DFT results

With r²SCAN+rVV10, we obtain for C2La2Te [C2/c] a magnetization M of 0.00 μB per atom.

Calculations on Cs2(IO3)I [R3m] with r²SCAN+rVV10 yield a magnetization M of 0.00 μB per atom.